{"formula": "HfTi5N5", "sg": "C2/m", "case": "Zr(Hf) defect, sublattice concentration 1/4", "xc": "GAM", "remark": "doubtful: it includes the strain energy of another functional's geometry", "ΔE_sub [eV]": 0.21}
{"formula": "Mg3RuPd2In3", "sg": "P-62m", "xc": "PET-OMat-S (machine-learned potential)", "Voigt–Reuss–Hill shear modulus [GPa]": 23.67, "Hill Young's modulus EH [GPa]": 64.20, "C11 [GPa]": 127.3, "C12 [GPa]": 82.20, "C13 [GPa]": 61.52, "C33 [GPa]": 68.41}
{"formula": "SrIrIn2Ga2", "sg": "Pmma", "case": "(001) surface, 7.3 Å slab", "xc": "r²SCAN", "surface energy γ [J/m²]": 0.85}
{"formula": "Cu3Au-type PtCu3", "case": "(111) surface, 8.5 Å slab", "xc": "PBEsol", "workfunction [eV]": 5.10}
{"formula": "CaV2O5", "sg": "Pmmn", "case": "Al substituting for V, 1 in 8", "xc": "BEEF-vdW", "remark": "doubtful: it includes the strain energy of another functional's geometry", "ΔE_sub [eV]": -0.91}
{"formula": "RuPdP", "sg": "F-43m", "case": "(110) surface, 7.8 Å slab", "xc": "HSE06", "remark": "doubtful", "workfunction [eV]": 4.74}
{"formula": "CoPtCu2", "sg": "I-4m2", "case": "(100) surface, 7.4 Å slab", "xc": "PBEsol", "computed band gap [eV]": 0.00}
{"formula": "YbFe4Ge2", "sg": "P42/mnm", "case": "(100) surface, 10.6 Å film", "xc": "PBEsol", "workfunction [eV]": 4.48}
{"formula": "Ruddlesden-Popper Sr3Fe2O6", "case": "(101) surface, 11.2 Å slab", "xc": "AM05", "remark": "not the ground state", "magnetic moment [μB/atom]": 0.81}
{"formula": "Pt2B", "sg": "Pnnm", "case": "(010) surface, 8.4 Å slab", "xc": "vdW-DF3-opt1", "remark": "doubtful", "DOS within ~0.2 eV of EF [states/eV per atom]": 0.311}
{"formula": "NiAl", "sg": "P-3m1", "case": "Ga(Al) defect (next to 9 Al and 3 Ni), sublattice concentration 1/27", "xc": "r²SCAN", "remark": "doubtful", "DOS spin polarization near EF [%]": -38.38, "largest atomic spin magnetic moment [μ_B]": 0.885}
{"formula": "WMo2Cr", "sg": "P4mm", "xc": "PET-OMat-S (machine-learned potential)", "Voigt–Reuss–Hill shear modulus [GPa]": 112.0, "Hill Young's modulus EH [GPa]": 292.6, "C11 [GPa]": 439.2, "C12 [GPa]": 153.8, "C13 [GPa]": 159.8, "C33 [GPa]": 445.4}